Computed values

Q: What does r²SCAN+SOC give for MgHfAs2 [R3m, no. 160]?
A: The average DOS within approximately ±0.2 eV of the Fermi level is 0.194 states/eV per atom and the mean Fermi velocity ⟨v_F⟩ is 5.875 10⁵ m/s.